ωB97M-V//r2SCAN+rVV10 run on bulk GaF3 crystal (space group R-3c), etch reaction GaF3(s) + 2 HNMe2(g) → GaF(NMe2)2(g) + 2 HF(g) (remark: only r2SCAN+rVV10 has a lab check's verdict) finished: overall reaction energy per atom removed = 3.47 eV